Simulation summary

Nb2Ir2In [#127] / PBEsol / volume 17.2 Å³ per atom
Ag2SnBiTe4 [Imma], Imma order with 46% unlike pairs / PBEsol / volume 27.4 Å³ per atom
Cs2FeSe2O6 [R-3m] / B3LYP / volume 18.7 Å³ per atom
GdCuO2 [#166] / HSE06 / volume 16.1 Å³ per atom
Ag4Zn5Al [#123] / r2SCAN / volume 15.5 Å³ per atom
Ti3Re8Al [#156], +3% (0001) biaxial strain / PET-OMat-S (machine-learned potential) / volume 16.8 Å³ per atom
Ru2NiSn3 [#65] / r2SCAN / volume 18.7 Å³ per atom
MgCdSn4O6 [#6] / r2SCAN / volume 17.9 Å³ per atom